First-principles data

| Compound | Symmetry | Case | Functional | Remark | Acceptor ionization energy (-/0) [eV] | (-/0) charge transition level below the CBM [eV] |
|---|---|---|---|---|---|---|
| Mg2ZnP2 | No. 156 | v_P center, Wyck. 1a, frac. coords. 0 0 0.61 | HSE06 | further charges may be stable | 1.30 | 0.35 |